The reaction O-H* + SiHCl3 → O-SiHCl2* + HCl (first ligand exchange) on a-InGaZnO4 surface with an areal OH density of 6.9 × 10¹⁴ cm⁻² (1.16 nm² supercell) was studied in r2SCAN+rVV10 (remark: includes a rearrangement of the surface; one patch of a glass that a learned potential made; other bonds change too), where its vibrational zero-point contribution to the adsorption energy ΔE_ads in the pre-reaction complex equals 0.03 eV.
The reaction Si-C + H2O → Si-OH + H-C of one molecule with one Si-C bond in H-free amorphous silicon oxycarbide with 9 at.% C (Si42C10O64 model) (for cleavage of one typical Si–C bond of length 1.89 Å, Si center bound to 3 O and 1 C, departing C bound to 4 Si, angles at C of 107°, 114° and 117° to the bond) was studied in r2SCAN+rVV10 (remark: barely checked against measurements; the glass is a bond-switching model; probably about 0.2 eV too low, to judge by coupled cluster on molecules), where its saddle-point energy (isolated molecule + pristine glass taken as zero) equals 2.37 eV and its barrier height from the molecule's lowest-energy configuration adjacent to the bond equals 2.57 eV.